Cl in place of one Al atom 2.1 Å below the Al/Ni-terminated NiAl(110) surface was studied in rev-vdW-DF2, where its vertical position of Cl above the clean surface's outermost atoms equals -1.58 angstrom, its shift of Cl from its lattice site equals 0.65 angstrom, its distance from the chlorine atom to its nearest nickel neighbor equals 2.22 angstrom, its distance from the chlorine atom to its nearest aluminum neighbor equals 2.62 angstrom, its QTAIM charge of Cl equals -0.66 e and its maximum displacement of the host atoms equals 0.35 angstrom. Cl* on Al/Sc-terminated Al$_3$Sc(111) (Cl at 1.1 at./nm², strongest binding site) was studied in rev-vdW-DF2, where its vertical position of Cl above the clean surface's outermost atoms equals 1.78 angstrom, its distance from the chlorine atom to its nearest aluminum neighbor equals 2.46 angstrom, its distance from the chlorine atom to its nearest scandium neighbor equals 2.54 angstrom and its QTAIM charge of Cl equals -0.82 e. Within rev-vdW-DF2, substitutional Cl on one Si site 1.5 Å below the Si-terminated CoSi$_2$(111) surface (remark: metastable, as the impurity lies over 1 eV lower away from the site) is found to have a vertical position of Cl above the clean surface's outermost atoms of -1.38 angstrom, a shift of Cl from its lattice site of 0.08 angstrom, a distance from the chlorine atom to its nearest cobalt neighbor of 2.30 angstrom, a distance from the chlorine atom to its nearest silicon neighbor of 2.77 angstrom, a QTAIM charge of Cl of -0.51 e and a maximum displacement of the host atoms of 0.20 angstrom. the Cl in-diffusion saddle point for the Si termination of NiSi$_2$(111) (Cl coverage 2.0 atoms/nm², between the most stable subsurface sites at depths of up to 2.58 Å and 2.58–5.16 Å) was studied in rev-vdW-DF2 (remark: a whole plane shifted sideways, so it may depend on the slab's size), where its vertical position of Cl above the clean surface's outermost atoms equals -2.87 angstrom, its distance from the chlorine atom to its nearest silicon neighbor equals 2.14 angstrom, its distance from the chlorine atom to its nearest nickel neighbor equals 2.16 angstrom and its QTAIM charge of Cl equals -0.89 e. substitutional Cl at the Nb site 1.2 Å below the Si-terminated NbSi$_2$(10$\bar{1}$2) surface (chlorine relaxes away from the ideal site) was studied in rev-vdW-DF2 (remark: a host atom moved far off its site; metastable, as the impurity lies lower away from the site), where its vertical position of Cl above the clean surface's outermost atoms equals 0.41 angstrom, its shift of Cl from its lattice site equals 2.07 angstrom, its distance from the chlorine atom to its nearest silicon neighbor equals 2.38 angstrom, its distance from the chlorine atom to its nearest niobium neighbor equals 2.77 angstrom, its QTAIM charge of Cl equals -0.65 e and its maximum displacement of the host atoms equals 1.24 angstrom. Within rev-vdW-DF2, substitutional Cl on one Si site 5.3 Å below the Si-terminated ZrSi$_2$(021) surface (axes c < a < b) is found to have a vertical position of Cl above the clean surface's outermost atoms of -5.20 angstrom, a shift of Cl from its lattice site of 0.10 angstrom, a distance from the chlorine atom to its nearest zirconium neighbor of 2.79 angstrom, a distance from the chlorine atom to its nearest silicon neighbor of 2.82 angstrom, a QTAIM charge of Cl of -0.73 e and a maximum displacement of the host atoms of 0.30 angstrom. Cl in place of one Ru atom 4.4 Å below the Ru(10-11) surface was studied in rev-vdW-DF2, where its vertical position of Cl above the clean surface's outermost atoms equals -4.12 angstrom, its shift of Cl from its lattice site equals 0.53 angstrom, its distance from the chlorine atom to its nearest ruthenium neighbor equals 2.32 angstrom, its QTAIM charge of Cl equals -0.42 e and its maximum displacement of the host atoms equals 0.12 angstrom. Within rev-vdW-DF2, substitutional Cl at the Ti site 3.8 Å below the Si/Ti-terminated Ti$_5$Si$_3$(0001) surface is found to have a vertical position of Cl above the clean surface's outermost atoms of -3.82 angstrom, a shift of Cl from its lattice site of 0.70 angstrom, a distance from the chlorine atom to its nearest titanium neighbor of 2.46 angstrom, a distance from the chlorine atom to its nearest silicon neighbor of 2.48 angstrom, a QTAIM charge of Cl of -0.90 e and a maximum displacement of the host atoms of 0.37 angstrom. Cl substituting for one Al atom at a depth of 2.1 Å in Al/Ru-terminated RuAl(110) was studied in rev-vdW-DF2, where its vertical position of Cl above the clean surface's outermost atoms equals -1.74 angstrom, its shift of Cl from its lattice site equals 0.44 angstrom, its distance from the chlorine atom to its nearest ruthenium neighbor equals 2.30 angstrom, its distance from the chlorine atom to its nearest aluminum neighbor equals 2.78 angstrom, its QTAIM charge of Cl equals -0.45 e and its maximum displacement of the host atoms equals 0.23 angstrom.